Computed values

DFT-PBEsol predicts that a neutral Zn vacancy (VZn) (site 4 of 5) in Zn7AuY2 (P-4m2) (periodic cell with 30 atoms) has a density of states within about 0.4 eV of the Fermi level of 0.534 states/eV per atom.